{"formula": "Sr2FeNiO6", "sg": "No. 123", "xc": "MACE-MPA-0 (machine-learned potential)", "elastic modulus C44 [GPa]": 78.46}
{"formula": "Hg3Mg3SeTe5", "sg": "P3m1", "xc": "PET-OMat-S (machine-learned potential)", "elastic modulus C44 [GPa]": 11.19, "Poisson's ratio (Hill)": 0.334, "longitudinal wave velocity of the polycrystalline aggregate [km s⁻¹]": 3.057, "shear sound speed (polycrystalline) [km s⁻¹]": 1.526, "θD from elastic constants [K]": 156.7}
{"formula": "PbSb2S2Te2", "sg": "No. 166", "xc": "DFT-LDA", "elastic modulus C44 [GPa]": 36.64, "Poisson's ratio (Hill)": 0.258}
{"formula": "In3GaAs2P2", "sg": "No. 115", "xc": "DFT (PBE)", "remark": "doubtful", "elastic modulus C44 [GPa]": 36.18, "Poisson's ratio (Hill)": 0.283, "HV (empirical estimate) [GPa]": 3.984, "longitudinal wave velocity of the polycrystalline aggregate [km s⁻¹]": 4.219, "shear sound speed (polycrystalline) [km s⁻¹]": 2.320, "θD from elastic constants [K]": 258.2}
{"formula": "Ga2NP", "sg": "No. 115", "xc": "DFT (PBE)", "elastic modulus C44 [GPa]": 80.85}
{"formula": "CdHgZnTe3", "sg": "No. 156", "xc": "PET-OMat-S+D3(BJ) (machine-learned potential)", "elastic modulus C44 [GPa]": 12.11, "Poisson's ratio (Hill)": 0.346, "longitudinal wave velocity of the polycrystalline aggregate [km s⁻¹]": 3.049, "shear sound speed (polycrystalline) [km s⁻¹]": 1.478, "θD from elastic constants [K]": 154.8}
{"formula": "rock-salt ZrC", "sg": "No. 225", "xc": "DFT (PBE)", "elastic modulus C44 [GPa]": 153.8, "expt.": "C44 159.3 GPa (rock salt, single crystal)"}
{"formula": "Cd7S5Se2", "sg": "No. 160", "xc": "Stillinger-Weber (force field)", "elastic modulus C44 [GPa]": 35.56}
{"formula": "NiPd", "sg": "P-6m2", "xc": "EAM (force field)", "elastic modulus C44 [GPa]": 34.78, "Poisson's ratio (Hill)": 0.363, "longitudinal wave velocity of the polycrystalline aggregate [km s⁻¹]": 4.541, "shear sound speed (polycrystalline) [km s⁻¹]": 2.104, "θD from elastic constants [K]": 298.0}
{"formula": "rock-salt TiN", "sg": "Fm-3m", "case": "at 10 GPa", "xc": "DFT (PBE)", "elastic modulus C44 [GPa]": 172.0, "Poisson's ratio (Hill)": 0.234, "longitudinal wave velocity of the polycrystalline aggregate [km s⁻¹]": 10.37, "shear sound speed (polycrystalline) [km s⁻¹]": 6.108, "θD from elastic constants [K]": 959.2, "expt.": "TiN (Fm-3m) at ambient pressure: Poisson's ratio 0.25, longitudinal speed of sound 9.4 km/s (Brillouin scattering), transverse speed of sound 5.72 km/s (Brillouin scattering); TiN (cubic, Fm-3m) at ambient pressure: C44 163 GPa; TiN (rock-salt (B1), Fm-3m) at ambient pressure: Debye temperature 636 K"}
{"formula": "Pt2ZnSe3", "sg": "No. 164", "xc": "PET-OMat-S (machine-learned potential)", "elastic modulus C44 [GPa]": 14.14, "Poisson's ratio (Hill)": 0.356, "longitudinal wave velocity of the polycrystalline aggregate [km s⁻¹]": 3.131, "shear sound speed (polycrystalline) [km s⁻¹]": 1.481, "θD from elastic constants [K]": 182.3}
{"formula": "Fe5Rh4Cu", "sg": "No. 83", "xc": "MACE-MPA-0 (machine-learned potential)", "elastic modulus C44 [GPa]": 109.0, "Poisson's ratio (Hill)": 0.382, "longitudinal wave velocity of the polycrystalline aggregate [km s⁻¹]": 5.171, "shear sound speed (polycrystalline) [km s⁻¹]": 2.258, "θD from elastic constants [K]": 319.1}
{"formula": "MgCdZn2Te4", "sg": "No. 156", "xc": "MACE-MPA-0 (machine-learned potential)", "elastic modulus C44 [GPa]": 13.10, "Poisson's ratio (Hill)": 0.325, "longitudinal wave velocity of the polycrystalline aggregate [km s⁻¹]": 3.514, "shear sound speed (polycrystalline) [km s⁻¹]": 1.790, "θD from elastic constants [K]": 186.7}
{"formula": "CaSnO2S", "sg": "P4/mmm", "case": "on the lattice of CaTiO2S", "xc": "MACE-MPA-0 (machine-learned potential)", "elastic modulus C44 [GPa]": 33.66, "Poisson's ratio (Hill)": 0.336, "longitudinal wave velocity of the polycrystalline aggregate [km s⁻¹]": 7.695, "shear sound speed (polycrystalline) [km s⁻¹]": 3.827, "θD from elastic constants [K]": 520.4}
{"formula": "NiMo", "sg": "No. 187", "xc": "SevenNet-0 (machine-learned potential)", "remark": "doubtful: the cell is unstable against strain in DFT", "elastic modulus C44 [GPa]": 43.05, "Poisson's ratio (Hill)": 0.461}
{"formula": "NbAs", "sg": "I41md", "xc": "DFT-LDA", "elastic modulus C44 [GPa]": 91.25}
{"formula": "rutile VO2", "sg": "P42/mnm", "xc": "r2SCAN meta-GGA", "elastic modulus C44 [GPa]": 131.7, "largest local magnetic moment (spin contribution) [Bohr magnetons]": 0.889, "Poisson's ratio (Hill)": 0.283}
{"formula": "Th2BiN2", "sg": "I4/mmm", "xc": "PET-OMat-S (machine-learned potential)", "elastic modulus C44 [GPa]": 26.35, "Poisson's ratio (Hill)": 0.270, "longitudinal wave velocity of the polycrystalline aggregate [km s⁻¹]": 3.420, "shear sound speed (polycrystalline) [km s⁻¹]": 1.920, "θD from elastic constants [K]": 221.6}
{"formula": "CsCl-type LaMg", "xc": "r2SCAN meta-GGA", "elastic modulus C44 [GPa]": 37.61, "Poisson's ratio (Hill)": 0.247, "longitudinal wave velocity of the polycrystalline aggregate [km s⁻¹]": 3.822, "shear sound speed (polycrystalline) [km s⁻¹]": 2.215, "θD from elastic constants [K]": 231.8}
{"formula": "TiCu", "sg": "P-6m2", "xc": "EAM (force field)", "remark": "doubtful: it relaxed to a cell whose proportions differ from the given one's by over 8%", "elastic modulus C44 [GPa]": 36.99}
{"formula": "B2 MgAg", "sg": "Pm-3m", "xc": "DFT (PBE)", "elastic modulus C44 [GPa]": 48.86, "isotropically averaged Drude plasma energy [eV]": 8.415, "directionally averaged resistivity–mean free path product [10⁻¹⁶ Ω m²]": 9.275, "Poisson's ratio (Hill)": 0.305, "longitudinal wave velocity of the polycrystalline aggregate [km s⁻¹]": 4.157, "shear sound speed (polycrystalline) [km s⁻¹]": 2.202, "expt.": "C44 51.7 GPa (beta', single crystal, 77 K)"}
{"formula": "Ga2PAs", "sg": "P-4m2", "case": "on the lattice of In2PAs", "xc": "PET-OMAD-S (machine-learned potential)", "elastic modulus C44 [GPa]": 35.73, "Poisson's ratio (Hill)": 0.021, "longitudinal wave velocity of the polycrystalline aggregate [km s⁻¹]": 4.140, "shear sound speed (polycrystalline) [km s⁻¹]": 2.895, "θD from elastic constants [K]": 312.9}
{"formula": "CsCl-type MgRh", "xc": "DFT (PBEsol)", "elastic modulus C44 [GPa]": 82.16, "Poisson's ratio (Hill)": 0.291, "longitudinal wave velocity of the polycrystalline aggregate [km s⁻¹]": 5.446, "shear sound speed (polycrystalline) [km s⁻¹]": 2.956, "θD from elastic constants [K]": 401.3}
{"formula": "PbAl2HfO6", "sg": "No. 123", "xc": "MACE-MPA-0+D3(BJ) (machine-learned potential)", "elastic modulus C44 [GPa]": 122.9, "Poisson's ratio (Hill)": 0.243, "longitudinal wave velocity of the polycrystalline aggregate [km s⁻¹]": 6.131, "shear sound speed (polycrystalline) [km s⁻¹]": 3.574, "θD from elastic constants [K]": 542.5}